First-principles data

| Crystal | Space group | Case | Method | Linear absorption coefficient at a wavelength of 428 nm [per μm] | Maximum theoretical power conversion efficiency (PCE) of a solar absorber layer 500 nm thick [%] | High-frequency dielectric constant ε_∞ in the independent-particle approximation |
|---|---|---|---|---|---|---|
| Ta2O3Cl3 | Amm2 | gap: G0W0, wavelength: 428, thickness: 500 | r²SCAN with independent particles and G0W0's gap | 0.49 | 3.6 | 3.52 |